substitutional Ru on the W site next to S vacancy in freestanding 2H-WS$_2$ monolayer / rev-vdW-DF2 (remark: a lower bound, as the guest's own compounds aren't counted; not checked against measurements) / formation energy when neutral (W-rich, with Ru from hcp Ru) 2.96 eV / formation energy when neutral (S-rich, with Ru from hcp Ru) 1.72 eV
P-for-S substitution in a freestanding 2H-phase MoS$_2$ monolayer / rev-vdW-DF2 (remark: not checked against measurements) / formation energy when neutral (from black P and α-S) 2.02 eV
intralayer Fe interstitial in free-standing monolayer 2H-MoSe$_2$ / rev-vdW-DF2 (remark: the same atoms are lower as another defect; not checked against measurements) / formation energy when neutral (from bcc Fe) 3.31 eV
O_Sn defect in a free-standing SnO monolayer / rev-vdW-DF2 (remark: the same atoms are lower as another defect; depends on the cell's size; not checked against measurements) / formation energy when neutral (from O2 gas and α-Sn) 3.46 eV / formation energy when neutral (Sn-rich) 6.08 eV / formation energy when neutral (O-rich) 0.83 eV
Br_Se defect in a free-standing InSe monolayer / r²SCAN+rVV10 (remark: depends on the cell's size; not checked against measurements) / formation energy when neutral (from solid Br and solid Se) 1.10 eV
free-standing 1T-PtSe$_2$ monolayer with Ni at the Se site / r²SCAN+rVV10 (remark: depends on the cell's size; not checked against measurements) / formation energy when neutral (from fcc Ni and solid Se) 2.21 eV
Nb_W in free-standing monolayer 2H-WSe$_2$ under 2% biaxial compressive strain / rev-vdW-DF2 (remark: depends on the cell's size; a carrier spreads over the cell; a lower bound, as the guest's own compounds aren't counted; not checked against measurements) / formation energy when neutral (W-rich, with Nb from bcc Nb) -0.69 eV / formation energy when neutral (Se-rich, with Nb from bcc Nb) -2.13 eV
F adatom on free-standing monolayer h-BN / rev-vdW-DF2 (remark: not checked against measurements) / formation energy when neutral (from F2 gas) -0.85 eV